- amorphous HfO2 surface with an OH density of 6.7 nm⁻², tris(methylcyclopentadienyl)yttrium adsorbed on a full inhibitor layer of (dimethylamino)trimethylsilane (bound by SiMe3(NMe2) + H* → SiC3H9* + C2H7N; 2.5 per nm²), simulation cell cross-section 1.19 nm²: transition-state theory on HSE06-D3(BJ)//r2SCAN+rVV10 (remark: not checked against measurements; one patch of a glass that a learned potential made; with estimated vibrations) k_B T² d ln k_des/dT for molecular desorption at 250 °C 0.90 eV, base-10 logarithm of the rate constant for desorption of the intact molecule in s⁻¹ at 150 °C 7.5, base-10 logarithm of the rate constant for desorption of the intact molecule in s⁻¹ at 250 °C 9.6, base-10 logarithm of the rate constant for desorption of the intact molecule in s⁻¹ at 350 °C 10.9